## CsRbHgGeSe$_{4}$ (space group I-4)
PET-OMAD-S (machine-learned potential) results
energy of formation: -0.68 eV per atom

## chalcopyrite copper indium telluride
DFT (r2SCAN) results
energy of formation: -0.37 eV per atom
measured: formation enthalpy = -0.2775 eV/atom

## Ti$_{2}$Zr$_{2}$GeSi (space group P4mm)
MACE-MPA-0 (machine-learned potential) results
energy of formation: -0.48 eV per atom

## BaInSiF (space group P4/nmm)
BLYP results
remark: doubtful: it includes the strain energy of another functional's geometry
energy of formation: -1.56 eV per atom

## Ti$_{2}$Cu$_{3}$Ga (space group R-3m)
DFT (r2SCAN) results
energy of formation: -0.27 eV per atom

## NaSrTeI (space group R3m)
DFT (r2SCAN) results
energy of formation: -1.75 eV per atom

## Sc$_{5}$Co$_{4}$Ni (space group P4/mmm)
hybrid DFT (HSE06) results
energy of formation: -0.51 eV per atom

## Al$_{7}$P$_{2}$As$_{2}$Sb$_{3}$ (space group R3m)
PET-OMat-S (machine-learned potential) results
energy of formation: -0.32 eV per atom

## InAl2B2N5 (space group Imm2)
optPBE-vdW results
energy of formation: -0.81 eV per atom

## BaYAgSSe$_{2}$ (space group Cmcm)
DFT (LDA) results
remark: doubtful: it includes the strain energy of another functional's geometry
energy of formation: -1.66 eV per atom

## SrCu$_{2}$Zn (space group R-3m)
r2SCAN+D3(BJ)-ATM results
energy of formation: -0.14 eV per atom

## BeInAlSe$_{4}$ (space group I-4)
DFT-PBEsol results
energy of formation: -0.70 eV per atom